Relaxed structures from a DFT study of Ni on Si's site near the interface of pseudomorphic Si0.75Ge0.25 on Si(001)

They can include metastable forms and reference structures, such as a clean host or a free molecule. Learned potentials proposed many of the starting structures, and made any amorphous part.

A periodic cell (Ge60NiSi419, charge +1, net moment 1 μB), relaxed in HSE06:
480
Lattice="12.174 12.174 0 -12.174 12.174 0 0 0 32.9198" pbc="T T T"
Si -0.611 1.855 0.689
Ge -1.832 5.474 0.712
Si 1.829 6.683 0.706
Si -6.706 7.926 0.704
Si 5.469 7.927 0.703
Ge -3.054 9.134 0.711
Ge 9.121 9.135 0.711
Ge 0.631 10.307 0.686
Si -7.904 11.564 0.713
Si 4.27 11.566 0.713
Si -4.26 12.772 0.683
Si 7.915 12.774 0.684
Si -0.61 14.029 0.689
Si -9.137 15.204 0.708
Si 3.038 15.205 0.709
Si -5.495 16.462 0.686
Si 6.679 16.463 0.687
Ge -1.83 17.648 0.712
Si 1.83 18.856 0.707
Ge 0.63 22.48 0.688
Si 6.107 6.11 2.05
Ge 0.013 0.024 2.084
Si -1.206 3.631 2.104
Si 2.405 4.848 2.057
Si -6.068 6.11 2.053
Si -2.424 7.309 2.118
Si 1.231 8.478 2.105
Si -7.318 9.737 2.086
Si 4.857 9.74 2.084
Si -3.705 10.979 2.084
Si 8.47 10.98 2.084
Ge 0.014 12.199 2.083
Si -8.515 13.387 2.077
Si 3.66 13.39 2.078
Ge -4.863 14.617 2.079
Ge 7.31 14.619 2.08
Si -1.203 15.806 2.104
Si 2.406 17.023 2.059
Si -2.421 19.484 2.118
Si 1.231 20.65 2.107
Ge 4.249 5.496 3.433
Si -4.263 6.71 3.436
Ge 4.249 17.67 3.438
Si -4.261 18.885 3.433
Si -3.011 3.028 3.478
Si 0.602 4.274 3.457
Si -0.593 7.893 3.474
Si -9.134 9.132 3.465
Si 3.039 9.138 3.462
Si -5.504 10.35 3.459
Si 6.669 10.355 3.458
Ge -1.869 11.568 3.492
Ge 10.305 11.568 3.496
Si -10.309 12.782 3.464
Si 1.865 12.786 3.466
Si -6.704 13.967 3.457
Si 5.47 13.972 3.46
Si -3.008 15.201 3.474
Si 0.604 16.449 3.46
Si -0.591 20.066 3.477
Si 3.61 7.32 4.835
Si -4.879 8.515 4.79
Si 7.297 8.518 4.783
Si -1.202 9.709 4.824
Si -9.708 10.971 4.82
Si 2.468 10.976 4.821
Si -6.085 12.174 4.836
Si 6.09 12.179 4.837
Ge -3.638 17.052 4.849
Si 3.61 19.492 4.843
Si -1.199 21.882 4.827
Ge 1.207 2.432 4.866
Ge -3.643 4.878 4.855
Si 0.003 6.076 4.852
Si -2.451 13.417 4.892
Si 9.719 13.416 4.897
Ge 1.211 14.609 4.872
Ge -7.305 15.797 4.871
Ge 4.869 15.799 4.88
Si 0.007 18.25 4.858
Si 1.821 6.683 6.218
Ge -6.693 7.88 6.208
Ge 5.481 7.885 6.197
Ge -3.036 9.077 6.204
Ge 0.617 10.373 6.218
Si -7.913 11.61 6.195
Si 4.262 11.623 6.196
Si -4.284 12.809 6.218
Si 7.885 12.815 6.227
Si 1.823 18.855 6.229
Ge -3.039 21.253 6.202
Ge 0.621 22.54 6.224
Si -0.641 1.823 6.273
Si 3.029 3.045 6.279
Si -1.79 5.464 6.252
Si -0.641 13.998 6.274
Si 3.029 15.223 6.291
Si -5.464 16.422 6.257
Si 6.708 16.425 6.269
Si -1.789 17.635 6.252
Si -0.003 0.026 7.646
Si -1.218 3.649 7.637
Si 2.427 4.876 7.612
Si -2.45 7.243 7.622
Si 1.204 8.5 7.572
Ge -7.293 9.785 7.601
Ge 4.886 9.791 7.589
Ge -3.631 10.974 7.616
Ge 8.542 10.973 7.618
Si -0.001 12.203 7.648
Si -8.521 13.392 7.61
Si 3.658 13.399 7.624
Si -4.865 14.609 7.611
Si 7.304 14.612 7.626
Si -1.215 15.824 7.642
Si 2.429 17.051 7.631
Si -6.093 18.223 7.613
Si 6.081 18.223 7.633
Si -2.449 19.42 7.616
Si 1.209 20.671 7.586
Si 0.616 4.266 8.993
Si 4.261 5.442 8.972
Si -4.266 6.646 8.981
Ge -0.614 7.919 9.005
Ge 3.001 9.158 8.98
Si -5.462 10.353 9.003
Si 6.706 10.355 9.005
Si -1.796 11.574 9.032
Si 10.377 11.574 9.034
Si -10.337 12.8 8.988
Si 1.834 12.805 8.994
Si -6.694 14.014 8.959
Si 5.477 14.027 8.987
Si -3.05 15.195 8.995
Si 9.128 15.204 9.001
Si 0.612 16.438 9.008
Si 4.262 17.616 8.998
Si -4.273 18.816 8.966
Ge -0.621 20.087 9.007
Ge 3.006 21.318 9.007
Si 1.249 2.455 10.347
Si -7.305 15.806 10.348
Si -3.686 17.017 10.343
Si -3.683 4.841 10.36
Si 0.03 6.069 10.38
Ge 3.656 7.277 10.374
Ge -4.859 8.502 10.382
Ge 7.318 8.492 10.372
Si -1.218 9.761 10.421
Si -9.803 10.988 10.381
Si 2.377 10.985 10.377
Ge -6.058 12.202 10.377
Ge 6.121 12.199 10.386
Si -2.444 13.386 10.376
Si 9.735 13.389 10.374
Si 1.256 14.626 10.364
Si 4.87 15.816 10.391
Si 0.022 18.248 10.39
Ge 3.656 19.441 10.416
Si -1.226 21.93 10.418
Ge -1.844 5.515 11.741
Si -9.114 15.222 11.735
Si -5.5 16.415 11.728
Ge -1.865 17.676 11.739
Ge -0.572 1.799 11.75
Si 1.829 6.68 11.779
Si -6.676 7.874 11.802
Si 5.476 7.865 11.784
Si -3.038 9.165 11.785
Si 9.126 9.155 11.788
Si 0.615 10.334 11.778
Ge -7.954 11.583 11.767
Ge 4.221 11.571 11.769
Si -4.229 12.806 11.793
Si 7.958 12.804 11.795
Ge -0.58 13.965 11.751
Si 3.048 15.224 11.766
Si 6.693 16.433 11.76
Si 1.803 18.84 11.801
Si 0.601 22.512 11.776
Si 2.573 4.893 13.114
Si 5.984 6.009 13.126
Si -2.476 7.344 13.146
Si 1.251 8.508 13.132
Si -8.57 13.429 13.15
Si -4.861 14.641 13.128
Si 7.349 14.638 13.13
Si -2.533 19.49 13.142
Si 1.216 20.688 13.128
Ge -1.159 3.681 13.177
Ge -7.307 9.714 13.189
Ge 4.882 9.696 13.19
Si -3.65 10.978 13.158
Si 8.528 10.97 13.159
Si 0.018 12.125 13.169
Si 3.622 13.41 13.155
Ge -1.22 15.828 13.182
Si 2.449 17.033 13.155
Si 6.096 18.238 13.165
Si 0.01 24.306 13.168
Si -3.046 3.094 14.544
Si 0.749 4.291 14.53
Ni 4.257 5.498 14.522
Si -4.273 6.721 14.532
Ge -0.615 7.945 14.515
Si -1.821 11.556 14.521
Si 10.352 11.555 14.522
Si -10.347 12.75 14.521
Si 1.847 12.707 14.523
Ge 5.494 14.008 14.53
Ge -6.735 14.106 14.527
Si -3.089 15.25 14.541
Si 0.653 16.413 14.527
Si 4.264 17.652 14.531
Si -4.36 18.845 14.534
Ge -0.656 20.1 14.515
Si 3.054 9.004 14.56
Si -5.461 10.397 14.553
Si 6.731 10.354 14.556
Si 3.001 21.275 14.557
Ge 1.241 2.424 15.921
Si -3.658 4.904 15.909
Ge 0.035 6.076 15.934
Si 7.299 8.515 15.907
Si -4.871 8.551 15.905
Si -1.228 9.772 15.927
Si -9.749 10.942 15.902
Si 2.453 10.883 15.907
Si -6.112 12.21 15.927
Si 6.089 12.15 15.926
Ge -2.459 13.397 15.911
Ge 9.721 13.401 15.912
Ge 1.24 14.564 15.922
Si 4.877 15.857 15.924
Si -7.352 16.005 15.946
Si -3.677 17.062 15.91
Ge 0.016 18.233 15.932
Si 3.654 19.468 15.908
Si -1.237 21.94 15.926
Si 3.7 7.168 15.962
Si -0.615 1.836 17.316
Si 3.064 3.078 17.32
Si -1.843 5.469 17.296
Si 1.86 6.689 17.342
Si -6.695 7.926 17.264
Si 5.496 7.908 17.296
Si -3.048 9.138 17.279
Si 9.123 9.124 17.279
Si 0.611 10.349 17.277
Si 4.257 11.545 17.273
Si -7.931 11.568 17.27
Si -4.302 12.782 17.305
Si 7.881 12.772 17.307
Si -0.617 13.998 17.316
Si 3.081 15.222 17.301
Si -5.482 16.477 17.298
Si 6.701 16.453 17.279
Si -1.857 17.639 17.295
Si 1.861 18.874 17.309
Si 0.602 22.53 17.276
Si -6.086 6.103 18.638
Si -2.434 7.311 18.641
Si -7.308 9.744 18.636
Si 8.513 10.947 18.65
Si -8.508 13.393 18.648
Si 3.662 13.381 18.643
Si -4.889 14.618 18.65
Si 7.297 14.618 18.644
Si -2.436 19.479 18.647
Si 1.221 20.706 18.643
Si -0.001 0.001 18.651
Si -1.227 3.657 18.665
Si 2.433 4.869 18.701
Si 6.097 6.104 18.681
Si 1.223 8.54 18.659
Si 4.863 9.739 18.653
Si -3.665 10.954 18.65
Si 0.002 12.169 18.654
Si -1.23 15.826 18.659
Si 2.444 17.04 18.659
Si 0.593 4.263 20.035
Si 4.269 5.485 20.036
Si -4.261 6.703 20.004
Si -0.61 7.913 20.007
Si -9.13 9.141 20.005
Si 3.045 9.137 20.021
Si -5.487 10.347 20.009
Si 6.694 10.342 20.015
Si -1.832 11.562 20.005
Si 10.344 11.562 20.006
Si -10.349 12.794 20.005
Si 1.83 12.785 20.006
Si -6.698 14.004 20.021
Si 5.479 13.999 20.01
Si -3.055 15.221 20.013
Si 9.12 15.215 20.015
Si 0.606 16.439 20.008
Si 4.269 17.658 20.01
Si -4.248 18.88 20.03
Si -0.605 20.088 20.002
Si 1.213 2.434 21.378
Si -3.658 4.874 21.367
Si -0.006 6.096 21.381
Si 3.651 7.312 21.385
Si -4.873 8.523 21.37
Si 7.304 8.527 21.384
Si -1.221 9.74 21.369
Si -9.735 10.966 21.366
Si 2.436 10.966 21.376
Si -6.086 12.173 21.373
Si 6.088 12.175 21.371
Si -2.441 13.389 21.367
Si 9.735 13.387 21.369
Si 1.215 14.611 21.366
Si -7.303 15.827 21.386
Si 4.87 15.828 21.368
Si -3.651 17.044 21.379
Si 0.001 18.265 21.368
Si 3.652 19.485 21.365
Si -1.218 21.912 21.366
Si -0.615 1.823 22.733
Si 3.039 3.046 22.737
Si -1.834 5.481 22.733
Si 1.822 6.701 22.738
Si -6.698 7.915 22.729
Si 5.478 7.917 22.741
Si -3.047 9.131 22.73
Si 9.134 9.135 22.736
Si 0.605 10.351 22.729
Si -7.914 11.57 22.731
Si 4.263 11.57 22.733
Si -4.261 12.78 22.733
Si 7.913 12.779 22.733
Si -0.612 14.002 22.725
Si 3.041 15.222 22.726
Si -5.475 16.435 22.741
Si 6.694 16.435 22.73
Si -1.822 17.654 22.732
Si 1.827 18.875 22.727
Si 0.609 22.527 22.725
Si -1.221 3.653 24.09
Si 2.431 4.873 24.094
Si -6.09 6.088 24.089
Si 6.087 6.088 24.097
Si -2.439 7.306 24.092
Si 1.213 8.528 24.094
Si -7.305 9.742 24.088
Si 4.869 9.745 24.095
Si -3.652 10.956 24.093
Si 8.523 10.958 24.096
Si -0.004 12.178 24.088
Si 12.171 12.174 24.092
Si -8.524 13.394 24.093
Si 3.65 13.398 24.088
Si -4.867 14.606 24.094
Si 7.304 14.609 24.088
Si -1.216 15.826 24.09
Si 2.433 17.048 24.086
Si -2.434 19.479 24.091
Si 1.217 20.701 24.086
Si -9.132 9.134 25.447
Si 1.824 12.788 25.447
Si 5.477 14.001 25.448
Si 0.609 16.438 25.449
Si 4.259 17.653 25.447
Si -0.608 20.09 25.45
Si 0.604 4.263 25.452
Si 4.259 5.479 25.452
Si -4.264 6.695 25.451
Si -0.613 7.916 25.452
Si 3.041 9.136 25.451
Si -5.48 10.348 25.45
Si 6.696 10.349 25.454
Si -1.827 11.568 25.453
Si 10.348 11.567 25.456
Si -10.351 12.786 25.451
Si -6.696 14 25.451
Si -3.042 15.216 25.452
Si 9.129 15.216 25.451
Si -4.259 18.869 25.453
Si 1.216 2.438 26.811
Si -3.657 4.867 26.81
Si -0.004 6.089 26.812
Si 3.65 7.308 26.807
Si -4.87 8.521 26.809
Si 7.306 8.521 26.81
Si -1.219 9.741 26.812
Si -9.74 10.96 26.808
Si 2.433 10.963 26.808
Si -6.09 12.174 26.81
Si 6.084 12.176 26.81
Si -2.434 13.393 26.815
Si 9.739 13.394 26.815
Si 1.218 14.613 26.81
Si -7.305 15.826 26.809
Si 4.869 15.827 26.806
Si -3.654 17.04 26.811
Si -0.001 18.263 26.81
Si 3.65 19.481 26.804
Si -1.217 21.914 26.812
Si -0.608 1.831 28.174
Si 3.044 3.046 28.169
Si -1.831 5.475 28.169
Si 1.826 6.699 28.168
Si -6.697 7.91 28.163
Si 5.478 7.911 28.164
Si -3.046 9.133 28.171
Si 9.13 9.133 28.172
Si 0.61 10.351 28.168
Si -7.916 11.567 28.171
Si 4.258 11.569 28.171
Si -4.265 12.783 28.17
Si 7.909 12.784 28.17
Si -0.606 14.005 28.173
Si 3.046 15.22 28.168
Si -5.482 16.432 28.171
Si 6.691 16.432 28.17
Si -1.828 17.649 28.169
Si 1.827 18.873 28.167
Si 0.611 22.524 28.168
Si -1.219 3.655 29.538
Si 2.436 4.874 29.527
Si 6.078 6.084 29.526
Si -2.442 7.302 29.524
Si 1.221 8.526 29.528
Si -7.303 9.735 29.521
Si 4.872 9.736 29.52
Si -3.654 10.96 29.531
Si 8.52 10.96 29.531
Si -12.169 12.176 29.527
Si 0.005 12.177 29.528
Si -8.523 13.395 29.532
Si 3.652 13.397 29.532
Si -4.876 14.606 29.532
Si 7.298 14.607 29.532
Si -1.218 15.828 29.537
Si 2.437 17.048 29.526
Si 6.077 18.258 29.526
Si -2.441 19.475 29.525
Si 1.221 20.699 29.528
Si 0.616 4.265 30.89
Si 4.255 5.48 30.897
Si -4.273 6.697 30.881
Si -0.611 7.908 30.875
Si -9.12 9.124 30.887
Si 3.054 9.126 30.887
Si -5.485 10.349 30.886
Si 6.69 10.35 30.886
Si -1.823 11.574 30.883
Si 10.351 11.574 30.884
Si -10.346 12.783 30.893
Si 1.829 12.784 30.892
Si -6.701 14.001 30.9
Si 5.474 14.002 30.901
Si -3.05 15.213 30.89
Si 9.123 15.214 30.891
Si 0.617 16.439 30.889
Si 4.255 17.654 30.897
Si -4.272 18.87 30.881
Si -0.61 20.081 30.875
Si -3.681 4.867 32.234
Si 0.019 6.098 32.243
Si -4.901 8.515 32.239
Si 7.274 8.515 32.239
Si -1.221 9.735 32.216
Si -9.699 10.96 32.237
Si 2.476 10.961 32.236
Si -3.68 17.04 32.235
Si 0.02 18.271 32.242
Si -1.221 21.909 32.216
Si 1.22 2.438 32.252
Si 3.649 7.304 32.264
Si -6.089 12.17 32.255
Si 6.086 12.171 32.256
Si -2.431 13.392 32.256
Si 9.742 13.393 32.256
Si 1.221 14.612 32.252
Si -7.318 15.827 32.261
Si 4.856 15.828 32.262
Si 3.649 19.478 32.265

A periodic cell (Ge60NiSi419), relaxed in HSE06:
480
Lattice="12.174 12.174 0 -12.174 12.174 0 0 0 32.9198" pbc="T T T"
Si -0.611 1.855 0.689
Ge -1.832 5.475 0.712
Si 1.829 6.683 0.706
Si -6.706 7.925 0.703
Si 5.469 7.927 0.703
Ge -3.055 9.134 0.71
Ge 9.121 9.135 0.71
Ge 0.631 10.307 0.686
Si -7.905 11.564 0.712
Si 4.27 11.566 0.712
Si -4.261 12.773 0.682
Si 7.914 12.774 0.683
Si -0.609 14.029 0.688
Si -9.137 15.204 0.708
Si 3.038 15.206 0.708
Si -5.495 16.461 0.686
Si 6.679 16.464 0.686
Ge -1.83 17.647 0.711
Si 1.829 18.855 0.706
Ge 0.629 22.479 0.688
Ge 0.011 0.024 2.083
Si -1.207 3.632 2.103
Si 2.404 4.848 2.057
Si -6.07 6.11 2.052
Si 6.106 6.11 2.05
Si -2.425 7.309 2.118
Si 1.23 8.478 2.105
Si -7.32 9.736 2.084
Si 4.856 9.74 2.084
Si -3.706 10.979 2.082
Si 8.47 10.979 2.083
Ge 0.015 12.199 2.082
Si -8.515 13.387 2.077
Si 3.661 13.39 2.077
Ge -4.863 14.616 2.079
Ge 7.309 14.619 2.079
Si -1.202 15.805 2.103
Si 2.406 17.022 2.059
Si -2.422 19.482 2.116
Si 1.23 20.648 2.105
Ge 4.248 5.496 3.434
Si -4.266 6.71 3.436
Ge 4.248 17.669 3.439
Si -4.262 18.884 3.432
Si -3.012 3.029 3.476
Si 0.6 4.273 3.456
Si -0.594 7.894 3.473
Si 3.038 9.138 3.462
Si -5.506 10.35 3.456
Si 6.669 10.355 3.457
Ge -1.869 11.568 3.489
Ge 10.304 11.567 3.494
Si -10.31 12.78 3.463
Si 1.866 12.786 3.464
Si -6.704 13.966 3.457
Si 5.469 13.973 3.459
Si -3.008 15.201 3.474
Si 0.604 16.448 3.461
Si -0.592 20.063 3.474
Si 3.039 21.304 3.463
Si 3.608 7.321 4.834
Si -4.883 8.515 4.788
Si 7.296 8.518 4.782
Si -1.205 9.709 4.822
Si -9.709 10.968 4.818
Si 2.466 10.977 4.82
Si -6.084 12.171 4.835
Si 6.09 12.18 4.835
Ge -3.637 17.052 4.848
Si 3.61 19.491 4.844
Si -1.201 21.879 4.823
Ge 1.205 2.43 4.864
Ge -3.646 4.878 4.853
Si 0 6.076 4.85
Si -2.45 13.415 4.89
Si 9.717 13.416 4.893
Ge 1.211 14.607 4.872
Ge -7.305 15.796 4.871
Ge 4.868 15.799 4.882
Si 0.008 18.25 4.858
Si -1.794 5.463 6.249
Si 1.818 6.683 6.215
Ge -6.694 7.879 6.21
Ge 5.48 7.886 6.195
Ge -3.042 9.079 6.2
Ge 0.613 10.376 6.215
Si -7.913 11.606 6.19
Si 4.261 11.625 6.193
Si -4.281 12.806 6.215
Si 7.885 12.816 6.225
Si 1.823 18.855 6.232
Ge -3.039 21.253 6.2
Ge 0.618 22.535 6.219
Si -0.644 1.819 6.27
Si 3.028 3.043 6.276
Si -0.64 13.997 6.274
Si 3.028 15.223 6.293
Si -5.463 16.421 6.255
Si 6.706 16.423 6.271
Si -1.788 17.635 6.252
Si -0.007 0.017 7.639
Si -1.223 3.646 7.631
Si 2.425 4.875 7.606
Si -2.457 7.246 7.615
Si 1.199 8.502 7.566
Ge -7.293 9.784 7.603
Ge 4.886 9.795 7.584
Ge -3.63 10.973 7.619
Ge 8.541 10.976 7.616
Si -8.523 13.386 7.603
Si 3.656 13.398 7.626
Si -4.862 14.605 7.605
Si 7.301 14.61 7.628
Si -1.214 15.822 7.641
Si 2.427 17.051 7.634
Si -6.093 18.223 7.609
Si 6.08 18.222 7.635
Si -2.449 19.42 7.614
Si 1.209 20.671 7.589
Si -0.003 12.203 7.651
Si -6.692 14.006 8.945
Si 0.609 4.264 8.982
Si 4.26 5.441 8.964
Si -4.267 6.644 8.983
Ge -0.624 7.922 8.994
Ge 2.998 9.163 8.969
Si -5.461 10.353 9.006
Si 6.708 10.355 9.001
Si -1.797 11.574 9.039
Si 10.375 11.572 9.034
Si -10.344 12.791 8.975
Si 1.833 12.804 8.997
Si 5.476 14.022 8.992
Si -3.048 15.195 8.992
Si 9.127 15.201 9.001
Si 0.609 16.439 9.011
Si 4.261 17.615 9.001
Si -4.27 18.817 8.961
Ge -0.622 20.087 9.008
Ge 3.005 21.32 9.011
Si 1.243 2.443 10.325
Si -7.304 15.794 10.326
Si -3.692 17.014 10.336
Si -3.68 4.84 10.362
Si 0.021 6.074 10.36
Ge 3.652 7.286 10.355
Ge -4.857 8.501 10.384
Ge 7.313 8.493 10.365
Si -1.214 9.758 10.425
Si -9.802 10.992 10.384
Si 2.376 10.983 10.377
Ge -6.058 12.202 10.377
Ge 6.117 12.193 10.391
Si -2.448 13.387 10.38
Si 9.736 13.389 10.377
Si 1.253 14.625 10.367
Si 4.869 15.814 10.394
Si 0.015 18.248 10.395
Ge 3.655 19.441 10.42
Si -1.23 21.929 10.423
Ge -0.569 1.803 11.748
Ge -1.839 5.513 11.739
Si 1.818 6.673 11.743
Si -9.125 15.213 11.693
Si -5.507 16.42 11.709
Ge -1.875 17.676 11.74
Si -6.676 7.877 11.805
Si 5.479 7.854 11.764
Si 9.12 9.148 11.787
Si -3.037 9.166 11.789
Si 0.624 10.321 11.786
Ge -7.954 11.598 11.775
Ge 4.221 11.554 11.778
Si -4.237 12.815 11.801
Si 7.958 12.8 11.796
Ge -0.582 13.962 11.756
Si 3.047 15.219 11.769
Si 6.694 16.432 11.761
Si 1.8 18.84 11.803
Si 0.6 22.514 11.777
Si 2.644 4.91 13.035
Si 5.889 5.975 13.097
Si -2.469 7.343 13.147
Si 1.27 8.489 13.132
Si -8.566 13.453 13.149
Si 7.36 14.64 13.132
Si -4.879 14.654 13.129
Si 1.205 20.686 13.131
Ge -1.119 3.694 13.185
Ge -7.309 9.721 13.189
Ge 4.879 9.67 13.192
Si -3.653 10.981 13.159
Si 8.525 10.964 13.161
Si 0.021 12.119 13.17
Si 3.625 13.402 13.156
Ge -1.227 15.827 13.184
Si 2.447 17.03 13.156
Si 6.098 18.239 13.165
Si -2.57 19.478 13.151
Si 0.013 24.31 13.169
Si -3.024 3.102 14.536
Si 0.822 4.314 14.504
Ni 4.212 5.503 14.531
Si -4.269 6.726 14.532
Ge -0.603 7.94 14.515
Si -1.82 11.555 14.522
Si 10.353 11.555 14.52
Si 1.854 12.69 14.527
Si -10.342 12.761 14.519
Ge 5.501 14.005 14.529
Si -3.101 15.254 14.542
Si 0.65 16.408 14.528
Si 4.264 17.651 14.53
Si -4.427 18.822 14.512
Ge -0.676 20.093 14.51
Si 3.075 8.943 14.584
Si 6.727 10.342 14.557
Si -5.468 10.414 14.557
Ge -6.757 14.173 14.551
Si 2.996 21.278 14.556
Ge 1.262 2.444 15.918
Si -3.648 4.906 15.907
Ge 0.066 6.073 15.931
Si 7.287 8.498 15.907
Si -4.871 8.56 15.902
Si -1.222 9.769 15.925
Si -9.748 10.95 15.9
Si 2.464 10.851 15.901
Si 6.09 12.144 15.924
Si -6.123 12.243 15.918
Ge -2.463 13.4 15.909
Ge 9.729 13.405 15.91
Ge 1.242 14.555 15.919
Si 4.88 15.855 15.922
Si -3.699 17.066 15.911
Ge 0.01 18.231 15.931
Si 3.653 19.47 15.906
Si -1.24 21.937 15.925
Si 3.734 7.108 16.026
Si -7.367 16.083 15.998
Si -0.601 1.846 17.306
Si 3.074 3.08 17.345
Si -1.824 5.469 17.286
Si -6.693 7.928 17.262
Si 5.498 7.919 17.332
Si -3.045 9.138 17.276
Si 9.115 9.117 17.273
Si 0.616 10.346 17.279
Si 4.257 11.54 17.273
Si -7.929 11.575 17.27
Si -4.307 12.786 17.305
Si 7.885 12.772 17.302
Si -0.619 13.999 17.314
Si 3.082 15.221 17.299
Si -5.481 16.471 17.329
Si 6.708 16.453 17.274
Si -1.869 17.64 17.289
Si 1.858 18.875 17.305
Si 0.602 22.532 17.272
Si 1.865 6.698 17.372
Si 0.003 0.006 18.645
Si -6.083 6.103 18.634
Si -2.427 7.309 18.636
Si -7.306 9.749 18.632
Si 8.513 10.944 18.646
Si -3.665 10.956 18.646
Si 3.662 13.378 18.639
Si 7.298 14.617 18.642
Si -2.436 19.48 18.648
Si 1.223 20.709 18.64
Si -1.223 3.658 18.664
Si 2.426 4.867 18.721
Si 6.11 6.109 18.703
Si 1.22 8.542 18.674
Si 4.87 9.748 18.671
Si 0.003 12.169 18.65
Si -8.509 13.393 18.659
Si -4.88 14.617 18.664
Si -1.233 15.829 18.655
Si 2.444 17.041 18.656
Si 0.589 4.261 20.047
Si 4.271 5.486 20.044
Si -4.256 6.702 19.999
Si -0.613 7.917 20.015
Si -9.128 9.143 20.002
Si 3.045 9.143 20.03
Si -5.485 10.347 20.007
Si 6.699 10.352 20.025
Si -1.831 11.563 20.004
Si 10.346 11.563 20
Si -10.348 12.79 20.01
Si 1.83 12.786 20.005
Si -6.694 14.001 20.028
Si 5.48 13.999 20.007
Si -3.049 15.218 20.022
Si 9.122 15.215 20.012
Si 0.605 16.441 20.004
Si 4.271 17.659 20.006
Si -4.24 18.884 20.045
Si -0.604 20.09 20
Si 1.212 2.43 21.384
Si -3.656 4.874 21.365
Si -0.009 6.097 21.387
Si 3.652 7.315 21.39
Si -4.87 8.523 21.367
Si 7.309 8.533 21.391
Si -1.225 9.742 21.372
Si -9.736 10.963 21.369
Si 2.436 10.97 21.38
Si -6.083 12.171 21.377
Si 6.092 12.181 21.377
Si -2.435 13.387 21.372
Si 9.736 13.387 21.367
Si 1.216 14.613 21.363
Si -7.301 15.827 21.39
Si 4.87 15.829 21.365
Si -3.645 17.044 21.386
Si 0.003 18.267 21.366
Si 3.654 19.486 21.362
Si -1.216 21.915 21.364
Si -0.616 1.821 22.735
Si 3.04 3.046 22.739
Si -1.836 5.482 22.736
Si 1.822 6.703 22.741
Si -6.696 7.915 22.727
Si 5.48 7.92 22.744
Si -3.049 9.133 22.733
Si 9.139 9.139 22.739
Si 0.604 10.354 22.731
Si -7.913 11.569 22.733
Si 4.264 11.574 22.735
Si -4.258 12.779 22.735
Si 7.917 12.785 22.736
Si -0.607 14.001 22.728
Si 3.042 15.224 22.724
Si -5.473 16.435 22.743
Si 6.695 16.436 22.728
Si -1.817 17.654 22.736
Si 1.829 18.876 22.725
Si 0.609 22.525 22.726
Si -1.221 3.653 24.091
Si 2.431 4.873 24.095
Si -6.089 6.089 24.087
Si 6.088 6.089 24.098
Si -2.441 7.307 24.094
Si 1.213 8.53 24.095
Si -7.304 9.74 24.088
Si 4.87 9.748 24.096
Si -3.653 10.957 24.097
Si 8.526 10.962 24.099
Si -0.002 12.178 24.092
Si 12.171 12.172 24.094
Si -8.523 13.393 24.094
Si 3.651 13.401 24.089
Si -4.866 14.606 24.095
Si 7.306 14.612 24.09
Si -1.213 15.826 24.093
Si 2.434 17.048 24.085
Si -2.431 19.481 24.093
Si 1.217 20.699 24.087
Si -9.131 9.134 25.447
Si 1.826 12.789 25.449
Si 5.479 14.004 25.448
Si 4.26 17.654 25.446
Si -3.045 3.044 25.453
Si 0.605 4.264 25.452
Si 4.26 5.48 25.452
Si -4.265 6.696 25.452
Si -0.613 7.916 25.453
Si 3.042 9.137 25.451
Si -5.481 10.348 25.452
Si 6.697 10.351 25.455
Si -1.826 11.568 25.455
Si 10.349 11.568 25.46
Si -10.35 12.785 25.451
Si -6.695 14 25.451
Si -3.04 15.216 25.453
Si 0.612 16.438 25.451
Si -4.257 18.87 25.453
Si -0.606 20.089 25.452
Si 1.216 2.439 26.811
Si -3.656 4.869 26.812
Si -0.004 6.09 26.812
Si 3.65 7.308 26.806
Si -4.871 8.522 26.81
Si 7.307 8.523 26.811
Si -1.218 9.742 26.813
Si -9.739 10.959 26.808
Si 2.435 10.964 26.81
Si -6.09 12.174 26.812
Si 6.085 12.178 26.81
Si -2.434 13.393 26.816
Si 9.739 13.396 26.817
Si 1.219 14.613 26.811
Si -7.305 15.826 26.809
Si 4.869 15.828 26.807
Si -3.653 17.041 26.811
Si 0 18.262 26.811
Si 3.65 19.48 26.804
Si -1.216 21.914 26.814
Si -0.607 1.832 28.175
Si 3.044 3.046 28.169
Si -1.83 5.476 28.171
Si 1.826 6.7 28.168
Si -6.698 7.911 28.164
Si 5.479 7.911 28.164
Si -3.046 9.134 28.171
Si 9.131 9.133 28.173
Si 0.611 10.351 28.169
Si -7.917 11.567 28.172
Si 4.26 11.569 28.172
Si -4.265 12.783 28.171
Si 7.909 12.785 28.171
Si -0.606 14.005 28.174
Si 3.047 15.221 28.169
Si -5.481 16.432 28.17
Si 6.691 16.433 28.171
Si -1.828 17.649 28.17
Si 1.828 18.873 28.167
Si 0.612 22.524 28.169
Si 0.005 0.003 29.528
Si -1.219 3.656 29.538
Si 2.436 4.875 29.527
Si 6.078 6.084 29.526
Si -2.442 7.303 29.525
Si 1.221 8.526 29.528
Si -7.303 9.735 29.521
Si 4.873 9.736 29.52
Si -3.654 10.96 29.532
Si 8.52 10.961 29.531
Si 0.006 12.177 29.528
Si -8.523 13.396 29.532
Si 3.653 13.397 29.533
Si -4.876 14.606 29.532
Si 7.298 14.607 29.533
Si -1.218 15.828 29.537
Si 2.437 17.048 29.526
Si 6.077 18.259 29.526
Si -2.441 19.474 29.525
Si 1.222 20.699 29.528
Si 0.616 4.266 30.89
Si 4.255 5.48 30.897
Si -4.273 6.697 30.881
Si -0.61 7.909 30.875
Si -9.121 9.125 30.888
Si 3.055 9.126 30.886
Si -5.485 10.349 30.886
Si 6.691 10.35 30.886
Si -1.823 11.574 30.883
Si 10.351 11.574 30.884
Si -10.347 12.784 30.893
Si 1.829 12.784 30.892
Si -6.701 14.002 30.9
Si 5.474 14.002 30.901
Si -3.05 15.213 30.89
Si 9.123 15.215 30.891
Si 0.617 16.439 30.889
Si 4.255 17.654 30.897
Si -4.272 18.87 30.881
Si -0.61 20.081 30.875
Si -3.681 4.868 32.234
Si 0.019 6.099 32.243
Si -4.902 8.515 32.239
Si 7.274 8.515 32.239
Si -1.221 9.735 32.216
Si -9.7 10.96 32.237
Si 2.476 10.961 32.236
Si -3.68 17.039 32.234
Si 0.02 18.271 32.242
Si -1.221 21.908 32.216
Si 1.219 2.438 32.252
Si 3.649 7.305 32.264
Si -6.09 12.171 32.255
Si 6.086 12.171 32.256
Si -2.431 13.392 32.256
Si 9.742 13.393 32.256
Si 1.221 14.612 32.251
Si -7.319 15.828 32.261
Si 4.856 15.829 32.262
Si 3.649 19.477 32.264
